Simulation summary

1. monoclinic HfO2 [P21/c], C on O's site next to Zr on Hf's site, charge +1, spin 1/2, on the O site with 3 Hf at a mean 2.08 Å, about C1 symmetry, nucleus: Hf with 6 O at 2.07 to 2.25 Å and 1 C at 2.21 Å, 2.21 Å from the atom with the most spin: HSE (remark: the isotropic part lacks core polarization) isotropic hyperfine coupling constant of ¹⁷⁷Hf -13.2 MHz, ¹⁷⁷Hf anisotropic hyperfine parameter b (A∥ = a + 2b) 1.65 MHz